When chd adsorbed on W(110) (chd: 1,3-cyclohexadiene) is calculated with rev-vdW-DF2 (remark: this method missed its lab check), the ΔE_ads (negative for stable adsorption) is -2.73 eV and the formation energy relative to CH4(g) and H2(g) is 3.82 eV.

When Zr(NEtMe)4 adsorbed on amorphous SiO2 with 4.1 OH per nm² (coverage 0.69 per nm², intact) is calculated with r²SCAN+rVV10 (remark: this method missed its lab check; one small patch, and a learned potential made the glass; the surface is metastable, as it has a lower form; at best metastable, as a reacted form is lower in r2SCAN+rVV10), the binding energy to the surface (negative if bound) is -1.51 eV.

When Si(nPr)(OMe)3 adsorbed on amorphous Si3N4 with 4.3 NH2 and 4.3 NH per nm² (coverage 0.43 per nm², intact) is calculated with ωB97M-V//r²SCAN+rVV10 (remark: not checked against measurements; one small patch, and a learned potential made the glass; the surface is metastable, as it has a lower form), the binding energy to the surface (negative if bound) is -0.97 eV.

We ran ωB97M-V//r²SCAN+rVV10 on HfCl4 adsorbed on hydroxylated α-Al2O3(1-102), with 4.1 terminal OH and 4.1 bridging OH per nm² (coverage 0.82 per nm², intact) (remark: not checked against measurements; a bond of the surface opens) and found that its binding energy to the surface (negative if bound) is -3.65 eV.

We ran rev-vdW-DF2//r²SCAN+rVV10 on aniline adsorbed on bare α-MoO3(010) (coverage 0.77 per nm², intact) (remark: the gap nearly closes, so it's sensitive to the cell and method) and found that its binding energy to the surface (negative if bound) is -0.76 eV.

When MgCp2 adsorbed on TiN(111), with a full layer of O in the places of the next N (coverage 1.08 per nm², intact) is calculated with rev-vdW-DF2 (remark: not checked against measurements; an idealized termination), the binding energy to the surface (negative if bound) is -0.45 eV.

We ran r²SCAN+rVV10 on Hf(NMe2)4 adsorbed on amorphous HfO2 with 6.7 F per nm² (coverage 0.84 per nm², intact) (remark: not checked against measurements; one small patch, and a learned potential made the glass; the surface is metastable, as it has a lower form) and found that its binding energy to the surface (negative if bound) is -2.92 eV.

We ran RPBE//rev-vdW-DF2 on Ti(N(CH3)2)4 adsorbed on Si-terminated C54-TiSi2(111) precovered with 8.8 Cl per nm² (1.82 nm² cell) (remark: the same calculation in rev-vdW-DF2 missed its lab check on clean surfaces; the surface itself rearranges; an adsorbed state may be short-lived; only a state on top of the layer, and a chemisorbed one may have been missed; may include a further rebuilding of the surface) and found that its ΔE_ads (negative for stable adsorption) is 0.26 eV.

We ran rev-vdW-DF2//r²SCAN+rVV10 on hydroxylated rutile SnO2(110) with 4.7 terminal OH and 4.7 bridging OH per nm², with HF adsorbed (coverage 0.78 per nm², intact) (remark: not checked against measurements; partly dissociated, with a bond stretched by over 18%; depends on the slab's thickness) and found that its binding energy to the surface (negative if bound) is -0.63 eV.

We ran r²SCAN+rVV10 on OH adsorbed on fluorinated wurtzite ZnO(10-10), with 11.9 F per nm² (coverage 0.75 per nm², intact) (remark: not checked against measurements; the gap nearly closes, so it's sensitive to the cell and method; the surface is metastable, as it has a lower form; a bond of the surface opens) and found that its binding energy to the surface (negative if bound) is -1.64 eV.

When trifluoroacetylacetone (enol) adsorbed on Si(100)-(2×1), with one H on each dimer atom (coverage 0.85 per nm², intact) is calculated with rev-vdW-DF2//r²SCAN+rVV10 (remark: not checked against measurements; at best metastable, as a reacted form is lower in r2SCAN+rVV10), the binding energy to the surface (negative if bound) is -0.35 eV.

When SiH3(ads) on clean Ru(0001) (coverage 0.99 per nm², intact) is calculated with vdW-DF2 (remark: the same calculation in r2SCAN+rVV10 missed its lab check; at best metastable, as a reacted form is lower in r2SCAN+rVV10), the binding energy to the surface (negative if bound) is -2.21 eV.

We ran rev-vdW-DF2 on Hf(NEtMe)4 adsorbed on bare Mo(110) (coverage 0.65 per nm², intact) (remark: the same calculation in r2SCAN+rVV10 missed its lab check) and found that its binding energy to the surface (negative if bound) is -3.26 eV.

We ran RPBE-D3//r²SCAN+rVV10 on SiH4 on the AlN(0001) surface with 3/4 ML OH and 1/4 ML H2O on the top Al atoms (coverage 1.00 per nm², intact) (remark: not checked against measurements; the slab has an unscreened polarization field; the surface is metastable, as it has a lower form) and found that its binding energy to the surface (negative if bound) is -0.21 eV.

When AlMe2Cl adsorbed on fluorinated anatase TiO2(101), with 5.2 terminal F and 5.2 bridging F per nm² (coverage 0.86 per nm², intact) is calculated with RPA+rSE@PBEsol//r²SCAN+rVV10 (remark: not checked against measurements; counts from the monomer, though the vapour can be largely dimers; a bond of the surface opens), the binding energy to the surface (negative if bound) is -1.00 eV.

When atomic F adsorbed on Ir(211) is calculated with r²SCAN+rVV10//rev-vdW-DF2 (remark: the same calculation in rev-vdW-DF2 missed its lab check), the ΔE_ads (negative for stable adsorption) is -4.19 eV and the formation energy relative to HF(g) and H2(g) is -0.52 eV.